Calculated properties

Q: What does r²SCAN give for Zn incorporated on the B sublattice in GaBP2 [#160] (biaxially strained by +1.6% in the (0001) plane ({111} in cubic notation), 14.3% replaced by zinc)?
A: The calculated largest energy gap near the Fermi level is 1.177 eV and the calculated energy gap between occupied and unoccupied states is 0.000 eV.

Task: estimate the PET-OMAD-S (machine-learned potential) result for monoclinic ZrO2(010) (film thickness 10.4 Å).
Answer: surface energy γ 2.44 J m-2
In experiments on ZrO2 (monoclinic, P21/c), the mean surface energy is 3.4 J/m² (surface enthalpy, anhydrous surface, averaged over facets, calorimetry on nanoparticles).

Task: estimate the rev-vdW-DF2 result for the neutral vacancy (v_C) (site 2 of 2) in 2H graphite (C) (simulation box of 36 atoms).
Answer: average nearest-neighbor outward relaxation at the defect site 0.041 Å and largest displacement magnitude among host-lattice atoms 0.041 Å

Q: What does PBE+D3(BJ) give for a 2D form of rhombohedral Bi2Se3 (number of layers: 1)?
A: The ΔE_f is -0.32 eV atom⁻¹.

Task: estimate the GGA-PBE result for the (100) surface of Cu2AlN2I [I-4m2] (3.8 Å film).
Answer: E_vac − E_F 5.18 eV

Task: estimate the GGA-PBE result for ordered Al1.5Ga0.5O3 [Cm] (remark: doubtful: it includes the strain energy of another functional's geometry).
Answer: energy of mixing ΔE_mix (reference states: Ga2O3 and Al2O3, both in space group C2/m) 2.071 meV/atom

Q: What does r²SCAN give for Nb4CrN5(110) [I4/mmm] (film thickness 8.6 Å) (remark: not the ground state)?
A: The magnetic moment is 0.29 μB/atom.

Task: estimate the GGA-PBE result for O substituting for N (next to 4 Ti and 2 Zr) in ZrTiN2 [P4/mmm] (6.25% O).
Answer: cell parameter a 3.158 Å, unit-cell edge length c 4.438 Å, avg. dopant–NN distance (6 neighbors) 2.363 Å and relative change in volume per atom 0.423 %

Task: estimate the GGA-PBEsol result for the (010) surface of InGa4P3As2 [Cm] (5.9 Å film).
Answer: ionization potential (IP) 5.18 eV

Q: What does HSE06@PBE give for a 2D form of ZrSSe [P3m1] (5-layer) (remark: doubtful)?
A: The electron affinity (EA) is 4.93 eV.

Task: estimate the WC result for ordered BaZr0.5Ti0.5O3 [Fm-3m].
Answer: ΔE_f -3.29 eV atom⁻¹

Q: What does GGA-PBE give for bct Sn(110) [I4/mmm] (film thickness 15.1 Å)?
A: The ⟨d_NN⟩ is 3.219 Å, the slab thickness between the outermost nuclei is 12.18 Å and the minimum distance between any two atoms is 3.187 Å.

Q: What does GGA-PBEsol give for ordered Ta0.5Nb0.5C(110) [P4/mmm] (film thickness 8.9 Å) (remark: doubtful)?
A: The D(E) averaged from about 0.2 eV below to about 0.2 eV above E_F is 0.419 states/eV per atom.

Task: estimate the GGA-PBEsol result for an aluminum substitutional on beryllium (Al_Be) in Be4NiSi [F-43m] (1 of 16 replaced).
Answer: cell parameter a 6.043 Å, avg. dopant–NN distance (6 neighbors) 2.267 Å and relative change in volume per atom 5.589 %

Task: estimate the LDA result for TeSe11 [C2] (remark: doubtful).
Answer: directionally averaged hole effective mass (harmonic mean) 0.357 m₀

Q: What does GGA-PBE give for the (001) surface of Pd2SiGe [P21] (16.1 Å film)?
A: The D(E) averaged from about 0.2 eV below to about 0.2 eV above E_F is 0.349 states/eV per atom.